According to HSE, a (001) slab of AuTe4Y5 (~9 Å thick, indexed on the ordered crystal's axes) has a density of states within about 0.2 eV of the Fermi energy of 0.583 states/eV per atom. At the r2SCAN+SOC level, tetragonal GeLaTa (space group P4/nmm) shows a density of states within about 0.2 eV of the Fermi energy of 0.706 states/eV per atom. According to r2SCAN+SOC, the tetragonal Mg$_2$Pd (1 0 0) surface (space group I4/mcm) (film thickness 12.6 Å) (remark: doubtful) has a density of states within about 0.2 eV of the Fermi energy of 0.443 states/eV per atom. According to r²SCAN, tetragonal HfNi$_2$Si$_2$ (space group I4/mmm) has a density of states within about 0.2 eV of the Fermi energy of 0.486 states/eV per atom. At the LDA level, tetragonal ordered Sn$_{0.25}$Ge$_{0.75}$ (space group I$\bar{4}$2d) shows a density of states within about 0.2 eV of the Fermi energy of 0.036 states/eV per atom. At the r²SCAN level, the tetragonal LaMgSi$_2$ (1 1 0) surface (space group I4$_1$/amd) (film thickness 4.5 Å) shows a density of states within about 0.2 eV of the Fermi energy of 0.442 states/eV per atom. According to EV93, the rhombohedral Ag$_5$Cu$_3$ (11$\bar{2}$0) surface (space group R3m) (film thickness 5.6 Å) has a density of states within about 0.2 eV of the Fermi energy of 0.348 states/eV per atom. At the HSE level, the tetragonal AsBiCa$_2$ (1 1 0) surface (space group P4/mmm) (film thickness 12.5 Å) shows a density of states within about 0.2 eV of the Fermi energy of 0.379 states/eV per atom. According to MVS, orthorhombic AuCu$_2$Zn (space group Pmmm) has a density of states within about 0.2 eV of the Fermi energy of 0.258 states/eV per atom and a mean Fermi velocity ⟨v$_F$⟩ of 10.74 10⁵ m/s. At the LDA level, the (001) surface of Cu2Al (space group Cmcm) (6.4 Å film) shows a density of states within about 0.2 eV of the Fermi energy of 0.391 states/eV per atom. At the HSE level, the hexagonal Fe$_2$Yb (10$\bar{1}$0) surface (space group P6$_3$/mmc) (film thickness 4.3 Å) shows a density of states within about 0.2 eV of the Fermi energy of 0.446 states/eV per atom, a spin polarization near E$_F$ of -30.63 % and a highest spin magnetic moment among all atomic sites of 2.938 μB. At the MS0 level, the (110) surface of Ta4Mo5 (space group I4/mmm) (6.8 Å film) shows a density of states within about 0.2 eV of the Fermi energy of 1.041 states/eV per atom. According to r²SCAN, a (0001)-oriented film of CoPd (thickness ≈ 8 Å, indexed as {111} in the underlying cubic cell, Ag substituted for the outermost Pd) has a density of states within about 0.2 eV of the Fermi energy of 0.614 states/eV per atom, a spin polarization near E$_F$ of -55.95 % and a highest spin magnetic moment among all atomic sites of 1.914 μB. According to LDA, the (11-20) surface of CoCu2Al4 (space group R-3m) (6.9 Å film) has a density of states within about 0.2 eV of the Fermi energy of 0.673 states/eV per atom and a highest spin magnetic moment among all atomic sites of 0.007 μB. At the HSE level, a 2D sheet of rhombohedral Se$_4$Sn$_3$ (space group R$\bar{3}$m) (2 ML) (remark: doubtful) shows a density of states within about 0.2 eV of the Fermi energy of 0.358 states/eV per atom. At the vdW-DF level, the (100) surface of IrPt (space group P4/nmm) (6.8 Å film) shows a density of states within about 0.2 eV of the Fermi energy of 1.536 states/eV per atom.